Calculated properties

Electron transport in β-indium monoselenide (P63/mmc, No. 194) was studied in r2SCAN + spin-orbit coupling, where its 900 K Seebeck coefficient when doped to 1e+20 carriers per cubic centimeter equals -94 μV/K.

Au4Rh (I4/m, No. 87) was studied in DFT (r2SCAN), where its zz component of the Au electric-field-gradient tensor in its principal axis system equals 1.95 ×10²¹ V/m², its asymmetry parameter of the electric field gradient at Au equals 0.93, its magnitude of the Au quadrupole coupling constant equals 25.8 MHz and its Au NQR frequency ν_NQR (highest line) equals 14.6 MHz.

Within HSE06 with a spin-orbit shift, a GeBi2Te4/BiTeI van der Waals heterostructure (remark: unreliable, as it has next to no gap) is found to have a calculated band gap of the bottom layer of 0.974 eV and a calculated band gap of the top layer of 0.532 eV.

Within r2SCAN + spin-orbit coupling, Cu2IrLi2O6 (C2/m, No. 12) is found to have a magnetic anisotropy energy density of 4.09 MJ/m³ and an E_MCA of 0.97 meV per magnetic atom.

Within HSE06 + spin-orbit coupling, holes in Rb2KInF6 (Fm-3m) is found to have a 300 K Seebeck coefficient when doped to 1e+18 carriers per cubic centimeter of 805 μV/K, a 300 K Seebeck coefficient when doped to 1e+19 carriers per cubic centimeter of 607 μV/K, a 300 K Seebeck coefficient when doped to 1e+20 carriers per cubic centimeter of 408 μV/K and a 300 K Seebeck coefficient when doped to 1e+21 carriers per cubic centimeter of 209 μV/K.

W on Zr's site in ZrO2 (Pca21) was studied in r2SCAN with HSE06 band edges (remark: further charges may be stable), where its E_ZPL (hole capture, initial charge +1) equals 3.24 eV, its E_rel (h⁺ capture at q = +1) equals 0.84 eV, its ⟨ħω⟩ (h⁺ capture, initial q = +1) equals 76 meV, its lower limit on the Huang–Rhys factor for hole capture by a center of charge +1 equals 11.1, its ΔE_b (classical, nonradiative hole capture, q = +1) equals 1.72 eV and its emission peak energy for radiative hole capture in charge state +1 equals 2.40 eV.

Within r2SCAN + spin-orbit coupling, mobile holes (h⁺) in antimony telluride (P-3m1, No. 164) (remark: The undoped crystal's own electrons and holes change the coefficient by 10 μV/K or more up to 10¹⁸ per cm³ at 300 K, up to 10¹⁹ at 600 K and up to 10²⁰ at 900 K, and the second set's often at heavier doping and lower temperature too. Those values hang on the gap, and on giving electrons and holes the same relaxation time. r2SCAN usually makes a gap too narrow. HSE06 gives these bands a gap of 0.16 eV) is found to have a largest ratio of power factor to scattering time at 600 K with a thermopower of at least 100 μV/K in magnitude of 45 ×10¹⁰ W/(m K² s).

Within DFT (r2SCAN), AlN(0001) with an YRh5 overlayer is found to have an areal energy density of the interface of 0.43 J m-2.

Within r2SCAN with HSE06 band edges, Cl substituting for O in laurionite-type lead hydroxyiodide is found to have a (+/-) level's depth below the conduction band minimum of 1.57 eV.

Within r2SCAN+rVV10 and r2SCAN, ordered MgTe0.5Se0.5 (I-42d, No. 122) is found to have an effective mass of the hole polaron of 1.7 m_0.

Within r2SCAN with HSE06 band edges, Y substituting for Ba in hexagonal perovskite barium nickelate (at the defect's most favorable μ limit) (remark: further charges may be stable) is found to have an energy of defect formation with the Fermi level at the gap centre of 1.45 eV.

Within r2SCAN with HSE06 band edges, Cl substituting for O in thortveitite (scandium disilicate) (C2/m, No. 12) (2c site (0, 0, 0.5), most favorable growth conditions for this defect) is found to have an energy of defect formation with the Fermi level at the gap centre of 1.17 eV.

Within HSE06 + spin-orbit coupling, α-tin tungstate is found to have an undoped Seebeck coefficient at 900 K of -340 μV/K.

ScHfIrAu (P4mm) was studied in DFT (r2SCAN), where its magnitude of the Hf quadrupole coupling constant equals 229 MHz, its Hf NQR frequency ν_NQR (highest line) equals 49.0 MHz, its zz component of the Ir electric-field-gradient tensor in its principal axis system equals -7.30 ×10²¹ V/m², its asymmetry parameter of the electric field gradient at Ir equals 0.00, its magnitude of the Ir quadrupole coupling constant equals 144 MHz and its Ir NQR frequency ν_NQR (highest line) equals 72.1 MHz.

Within DFT (r2SCAN), CsK2O8P2Sc (P-3m1, No. 164) (300 K) is found to have a κ_lat of 1.6 W/(m·K), an isotopically pure lattice thermal conductivity of 1.6 W/(m·K), a κ_L at 100 nm grain size of 1.5 W/(m·K), a thermal diffusivity α (lattice only) of 0.81 mm²/s and an anharmonic phonon linewidth as a percentage of phonon frequency (weighted by heat capacity) of 4.2.

Within r2SCAN with HSE06 band edges, N substituting for O in sodium metaphosphate (P-1, No. 2) (Wyckoff 2i, x = 0.13, y = 0.91, z = 0.24, growth conditions giving the defect its lowest formation energy) (remark: further charges may be stable) is found to have an energy of defect formation with the Fermi level at the gap centre of 1.24 eV.